Calculations on LiZrCoGe [F$\bar{4}$3m, #216] with r2SCAN yield a nearest neighbours (Li–Ge) of 2.60 Å, a nearest neighbours (Li–Zr) of 2.60 Å and a nearest neighbours (Zr–Co) of 2.60 Å.

Calculations on CsNbBr$_{6}$ [C2/c, #15] with r2SCAN+rVV10 yield an electron mass (along b) of 2.7 m_e, an electron mass (at 4° from c) of 3.3 m_e and an electron mass (at 4° from the normal to the bc plane) of 4.4 m_e.